Cu(hfac)2 adsorbed on Al-terminated θ-CuAl2(001) precovered with 3.8 CH3 per nm², 1.83 nm² cell, hfac: hexafluoroacetylacetonate
functional: optB88-vdW//rev-vdW-DF2
remark: the same calculation in rev-vdW-DF2 missed its lab check on clean surfaces; the surface itself rearranges; it may split as it lands; the search may have missed a lower arrangement of the layer
adsorption energy (negative if bound): -6.23 eV

amorphous In-Ga-Zn oxide (In:Ga:Zn = 4:1:1), O atom (bonded to 3 In and 1 Ga at 1.96 to 2.28 Å), defect-free, quenched sample 3
functional: LAK on r²SCAN geometries
remark: such values missed their lab check; a learned potential made the glass
quadrupole coupling C_Q of ¹⁷O: -1.68 MHz

clean (110)-oriented NiAl surface, Cl atom (bonded to Ti, and to Al of the surface; one of 4 alike) of intact adsorbed TiCl4, 1.08 nm⁻² coverage
functional: RPBE ΔSCF on r²SCAN+rVV10 geometries
remark: not checked against measurements
core-level Cl 2p3/2 binding-energy shift (relative to Cl bonded to Ti in gaseous TiCl4, after adding the adsorbate-free surface's work function): -2.55 eV

amorphous In-Ga-Zn-O (In:Ga:Zn = 1:4:1), Ga atom (neighbours O at 1.86, 1.92, 1.95, 1.99 and 2.02 Å; nearest metal Ga at 2.83 Å; 2.03 Å from the defect) at an O vacancy (charge +1; the missing O was bonded to 3 Ga; nearest metals Ga at 1.7 Å, Ga at 2.0 Å, Ga at 2.1 Å, Ga at 2.8 Å and Ga at 3.4 Å)
functional: HSE06 on r²SCAN geometries
remark: a learned potential made the glass; this form is never the stable one in HSE06
net s spin on the atom (in its PAW sphere): 0.005 electrons
net p spin on the atom (in its PAW sphere): 0.009 electrons
net d spin on the atom (in its PAW sphere): 0.007 electrons

Σ59 (3 3 10)[1-10] symmetric tilt grain boundary in bcc Ta
functional: DFT-r2SCAN
remark: may depend on the cell's size
radius of the largest interstitial hole, to the nearest nucleus: 2.13 Å

amorphous SiO2 with 4.1 OH per nm², reaction hexyne → C6H10(HO)* (in which the surface's Si-O bond parts, with what it took from the surface in brackets; hexyne = 3-hexyne), 1.45 nm² cell
functional: rev-vdW-DF2//r²SCAN+rVV10
remark: r2SCAN+rVV10 missed its lab check on barriers; one patch of a glass that a learned potential made; the slab has a lower form
activation barrier (from the adsorbed state): 1.96 eV
transition-state energy (relative to the separated reactants): 1.14 eV

amorphous Si3N4 surface with 4.3 NH2 nm⁻² and 4.3 NH nm⁻², reaction N-H* + Zr(NMe2)4 → N-Zr(NMe2)3* + HNMe2 (Zr(NMe2)4 = tetrakis(dimethylamido)zirconium), 1.16 nm² periodic slab model
functional: r²SCAN+rVV10
remark: not checked against measurements; includes a surface proton's move; its edge-sharing tetrahedra may be unusually reactive; one patch of a glass that a learned potential made; the slab has a lower form
reaction energy (from the separated reactants to the adsorbed products): -1.06 eV
reaction energy (from the separated reactants to the separated products): -0.40 eV
reaction energy (from the separated reactants to the separated products, with the surface annealed): -1.10 eV
desorption energy of the gaseous product: 0.66 eV

elementary step HCOO* + * → CO2* + H* on Ir(211)
functional: harmonic transition-state theory on optB88-vdW//rev-vdW-DF2
remark: the same calculation in rev-vdW-DF2 missed its lab check on barriers; a much lower path may exist
log10 of the forward rate constant in s⁻¹ (200 °C): 1.9
log10 of the forward rate constant in s⁻¹ (300 °C): 3.9
log10 of the forward rate constant in s⁻¹ (400 °C): 5.3
log10 of the backward rate constant in s⁻¹ (300 °C, per site at unit coverages): 4.1

deprotonation of [MoOF(OH)2(H2O)2] in water to give [MoOF(OH)3]⁻, H2O and H⁺
functional: r²SCAN-D4/SMD//B3LYP-D4 with no outer waters and a literature proton hydration energy
remark: the same calculation in ωB97M-V/SMD missed its lab check; the method's mean absolute error on like measurements is 4.0 log units
pKa at 25 °C: 0.7

3C-carborundum [F-43m, cubic], Sc replacing C (ScC), charge state +1, off-site Sc (interstitial–vacancy-like), free-carrier scattering neglected, defect concentration 1×10²⁰ cm⁻³
functional: PBEsol (partly with r²SCAN force constants) + T-matrix and Boltzmann transport
remark: the same calculation in r2SCAN missed its lab check on dopants that give free carriers; from a small supercell, whose images affect the defect strongly
mean phonon-defect scattering rate from the mass change alone (2 THz): 0.11 ns⁻¹
mean phonon-defect scattering rate from the mass change alone (3 THz): 0.68 ns⁻¹
mean phonon-defect scattering rate from the mass change alone (4 THz): 2.8 ns⁻¹
mean phonon-defect scattering rate from the mass change alone (6 THz): 32 ns⁻¹
mean phonon-defect scattering rate from the mass change alone (8 THz): 77 ns⁻¹
mean phonon-defect scattering rate from the mass change alone (12 THz): 34 ns⁻¹

amorphous ZrO2 on an amorphous Al2O3 substrate, O atom (bonded to 2 Al at 1.84 to 1.92 Å and 1 Zr at 2.10 Å; 2.2 Å from the defect's centre; 0.4 Å into the amorphous Al2O3 from the interface) at an O vacancy (charge +2; 0.6 Å into the amorphous ZrO2 from the interface) in a stack
functional: PBEsol ΔSCF on HSE06 geometries
remark: atoms' shifts narrowly missed their lab check; one small model of the interface; includes a wider rearrangement of the stack
core-level O 1s binding-energy shift (relative to the same atom without the defect): 1.12 eV
initial-state part of the O 1s shift (relative to the same atom without the defect): 1.16 eV
final-state (screening) part of the O 1s shift (relative to the same atom without the defect): -0.04 eV

IGZO [R3m, rhombohedral], N replacing O (NO), 1×10^20 uncharged defects per cm³, each with 1 unpaired electron, at O positions with 3 Ga and 1 Zn in the first shell, ordered lattice
functional: r²SCAN + T-matrix and Boltzmann transport
remark: this method missed its lab check; leaves out scattering by the defect's spin or reorientation; the real, disordered material conducts heat much less well
lattice thermal conductivity at 300 K (perpendicular to c): 26.7 W/(m K)
lattice thermal conductivity at 300 K (along c): 19.4 W/(m K)